Task: estimate the HSE06 on r2SCAN geometries result for an O atom (of a hydroxyl; neighbours Zn at 2.06 Å (which has 4 O), Zn at 2.07 Å (4 O), In at 2.24 Å (6 O); H at 0.969 Å; 0.97 Å from the defect) at interstitial H (charge -1; as a hydroxyl; nearest metals Zn at 2.6 Å, Zn at 2.7 Å, In at 2.7 Å, In at 2.9 Å and Zn at 3.4 Å) in InGaZnO₄ (amorphous) (remark: such values missed their lab check; a learned potential made the glass; it may ionize in a larger cell; metals trap two of the electrons, and in HSE06 such forms are almost never as stable as charge +1).
Answer: nuclear quadrupole coupling constant C_Q of ¹⁷O -6.16 MHz and asymmetry ηQ of the quadrupole coupling tensor 0.28